DFT (r2SCAN) predicts that an O atom (bonded to 1 In, 1 Ga and 2 Zn; to 1 Ga and 2 Zn without the defect; 2.93 Å from the defect) at interstitial H (charge -1; as H on metal; nearest metals Ga at 1.5 Å, Ga at 3.6 Å, Ga at 3.6 Å and Zn at 3.9 Å) in low-density amorphous InGaZnO4 (4.75 g/cm³) (remark: such values missed their lab check; a learned potential made the glass; usually not the lowest form at this charge; the sign means little, as η is near 1) has a ¹⁷O QCC (C_Q) of 2.80 MHz and a η (EFG) of 0.94.